Calculated properties

Formula  Space group  System  Method  Remark  Result  expt.
CsK2CrO4  I-42m  -  r2SCAN+U  -  K$_0$ 37 GPa  -
spinel Cu$_2$GeO$_4$ (001)  -  -  r2SCAN  -  E$_{surf}$ 1.23 J m⁻²  -
LuBeGe  P-6m2  -  r2SCAN+rVV10  -  mass per unit volume 8.53 g/cm³; signed distance to the hull of all other phases (positive above) -76 meV per atom; cohesive energy of the solid 4.89 eV atom⁻¹; Fermi-level density of states 0.32 per eV per atom  -
Mn2Fe3Ga3  Cm  (31-2) surface, slab: large  RPBE  -  H adsorption energy (RPBE) -0.69 eV; RPBE adsorption energy of CH$_3$ 0.61 eV; relative adsorption energy E$_{ad}$(H) − E$_{ad}$(CH$_3$) at the RPBE level -1.29 eV  -
Sc$_4$Sn$_2$N (001)  I4/mmm  -  RPBE  -  C adsorption energy (RPBE) 2.65 eV  -
URu2Pt  P4/mmm  -  r2SCAN  -  mass per unit volume 16.35 g/cm³; signed distance to the hull of all other phases (positive above) 22 meV per atom; cohesive energy of the solid 6.47 eV atom⁻¹; Fermi-level density of states 0.84 per eV per atom  -
alpha-gallium germanium telluride  -  -  optB86b-vdW  -  enthalpy of formation -0.22 eV atom⁻¹  -
YCo$_9$Si$_4$ (112)  I4/mcm  -  r2SCAN  -  E$_{surf}$ 2.33 J m⁻²  -
Hg$_2$CdTeSe$_2$  Cmc2$_1$  -  HSE06 with spin-orbit coupling  -  HSE06 overall share of valence-band-edge spins along a single axis 55 %; HSE06 spin splitting at the conduction band minimum 9 meV; linear spin-splitting coefficient at the conduction band minimum (HSE06) 1.14 eV Å; Rashba-like share of the spin pattern at the bottom of the conduction band (HSE06 hybrid functional) 100 %; single-axis share of the spin texture at the conduction band minimum in HSE06 57 %; HSE06-calculated overall uniaxial share of spin polarisation at the conduction band edge 57 %  -
NaTbZnSe$_3$  Cmcm  -  HSE06  4f levels left out  calculated direct gap E$_g$^dir 2.93 eV; bandgap calculated with spin–orbit coupling (SOC) 2.76 eV  -
MgGeP2  P-4m2  no spin  r2SCAN  -  calculated VBM–CBM gap 0.57 eV  MgGeP2 (sphalerite, F-43m): band gap 2.0 eV
Ba$_2$YAg$_5$S$_6$ (31$\bar{5}$)  C2/m  -  r2SCAN+rVV10  perhaps lowered by a distortion  E$_{surf}$ 0.74 J m⁻²  -
Rb2MoO4  Pnma  -  HSE06  -  net spin moment 0.00 μB per atom  -
SrLa$_8$Ir$_4$  I4/m  -  r2SCAN  -  mean atomic volume 36.0 Å3/atom  -
Y$_3$NiZn$_3$Ge$_2$  P$\bar{6}$2m  -  r2SCAN  -  mean atomic volume 18.9 Å3/atom  -
Ba$_2$Sn$_3$O$_8$  C2/m  -  HSE06  -  calculated direct gap E$_g$^dir 4.44 eV; bandgap calculated with spin–orbit coupling (SOC) 3.91 eV; mass per unit volume 6.01 g/cm³; signed distance to the hull of all other phases (positive above) 15 meV per atom  -
MnGa$_2$O$_4$ (manganese gallate)  Fd$\bar{3}$m  -  r2SCAN+U  -  mass per unit volume 5.68 g/cm³; signed distance to the hull of all other phases (positive above) -48 meV per atom  -
Ca$_5$B$_3$N$_6$  Im$\bar{3}$m  -  r2SCAN  -  net spin moment 0.00 μB per atom  -
ZrTe$_3$ (zirconium tritelluride)  P2$_1$/m  -  r2SCAN+rVV10  -  weighted surface energy γ̄ (Wulff shape) 0.33 J m⁻²; surface area fraction of the dominant form on the equilibrium crystal shape 42 %; Wulff shape flatness 1.66; elongation of the equilibrium morphology 2.04; sphericity of the Wulff shape 0.80; formation energy E$_f$ of 5 nm NPs -0.736 eV atom⁻¹  -
Cu$_7$AuGa$_8$O$_{16}$  C2/m  -  r2SCANh  -  bandgap calculated with spin–orbit coupling (SOC) 2.02 eV; mass per unit volume 6.90 g/cm³; signed distance to the hull of all other phases (positive above) 20 meV per atom  -
MgSn(AsO4)2  C2/m  -  HSE06  -  calculated direct gap E$_g$^dir 3.82 eV; bandgap calculated with spin–orbit coupling (SOC) 3.80 eV; mass per unit volume 4.68 g/cm³; signed distance to the hull of all other phases (positive above) 22 meV per atom  -
Hf$_3$C$_2$O  C2/m  $\mathrm{Br_{i}}$ defect  r2SCAN  -  M$_{tot}$(host cell + one Br atom) − M$_{tot}$(host cell) 0.00 μB  -
Y3BiO7  Cmcm  -  DD-r2SCANH with spin-orbit coupling  -  calculated VBM–CBM gap 3.92 eV  -
Fe$_{13}$Ga$_3$ (110)  Pm$\bar{3}$m  -  r2SCAN  on the Fe7Ga side of (110), next to Fe  kinetic barrier to dissociative adsorption of N$_2$ gas with the r2SCAN meta-GGA 0.38 eV; r²SCAN barrier height ΔE‡ for dissociating adsorbed N$_2$ 1.40 eV; N$_2$ dissociation TS energy (r2SCAN) 0.378 eV  -